| Formula | Space group | Functional | Remark | Theoretical E<sub>gap</sub> [eV] | experiment |
|---|---|---|---|---|---|
| ZnAlPS | Pmn2<sub>1</sub> | DFT-HSE06 | - | 3.24 | - |
| LiCuBeSnS<sub>4</sub> | I-4 | DFT-r2SCAN | - | 1.48 | - |
| BaAl<sub>3</sub>Ge | P4/mmm | DFT-r2SCAN | - | 0.00 | - |
| Dy2CuGa2O7 | Pnnm | DFT-r2SCAN | 4f levels left out | 0.90 | - |
| Th<sub>5</sub>N<sub>4</sub>H<sub>8</sub> | P-1 | DFT-HSE06 | - | 2.26 | - |
| TlZnOF<sub>3</sub> | Pmn2<sub>1</sub> | DFT-HSE06 | - | 2.02 | - |
| NaCuSe | P6<sub>3</sub>/mmc | DFT-r2SCAN | - | 0.47 | - |
| Ca<sub>3</sub>V<sub>2</sub>O<sub>8</sub> | C2/m | DFT-HSE06 | - | 5.09 | Ca3V2O8 (R3c): optical gap 3.5 eV (fundamental absorption boundary, optical absorption) |
| Sr<sub>2</sub>TaO<sub>3</sub>N | Immm | DFT-HSE06 | - | 1.84 | - |
| orthorhombic Ni3AuN | Cmcm, No. 63 | DFT-r2SCAN | - | 0.00 | - |
| HgZn2Te3 | Cc | HSE06 with spin-orbit coupling | - | 1.13 | - |
| Lu<sub>7</sub>GeNb<sub>7</sub>WO<sub>32</sub> | P1 | DD-RSH-CAM with spin-orbit coupling | - | 3.32 | - |
| CsRbSe<sub>2</sub> | P-62m | DFT-HSE06 | - | 2.03 | - |
| HfZr<sub>3</sub>Sn<sub>4</sub>O<sub>12</sub> | Pc | G0W0 with spin-orbit coupling | - | 2.25 | - |
| CsLa(CO<sub>3</sub>)<sub>2</sub> | C2/c | DFT-HSE06 | - | 6.08 | - |
| AlPoI | Pnma | DFT-HSE06 | - | 2.71 | - |
| NaSrPaZrO<sub>6</sub> | R3 | DFT-HSE06 | - | 5.48 | - |
| 6H-BN | - | DFT-HSE06 | - | 6.57 | BN (hexagonal, P63/mmc): band gap 6.4 eV (approximate) |
| MgInPTe | Pmn2<sub>1</sub> | r2SCAN+rVV10 | - | 1.54 | - |
| CsYZnTe3 | Cmcm | DD-r2SCANH with spin-orbit coupling | - | 2.35 | - |
| As<sub>6</sub>S<sub>5</sub> | P1 | DD-r2SCANH with spin-orbit coupling | - | 2.24 | - |
| Cd4Te3Se | I-42m | DFT-r2SCAN | - | 1.05 | - |
| Lu<sub>2</sub>PaNpO<sub>8</sub> | I-4m2 | DFT-HSE06 | - | 2.85 | - |
| Si<sub>2</sub>H<sub>2</sub>S<sub>3</sub> | Pnma | HSE06+D3 | - | 4.48 | - |